Calculated properties

langasite-type strontium tantalum gallium silicate was studied in PBE0, where its calculated band gap Eg equals 6.57 eV.